the reaction Ir(EtCp)(chd)(g) + 9/2 CH3OH(g) → Ir(s) + 13/2 C2H4(g) + 9/2 HCHO(g), chd: 1,3-cyclohexadiene / rev-vdW-DF2 (remark: this method missed its lab check, putting depositions too far uphill) / ΔE_elec of reaction: 6.35 eV / reaction free energy ΔG(T = 200 °C, pi = 1 bar for each gas): 1.17 eV / reaction free energy ΔG(T = 300 °C, pi = 1 bar for each gas): 0.25 eV / reaction free energy ΔG(T = 400 °C, pi = 1 bar for each gas): -0.65 eV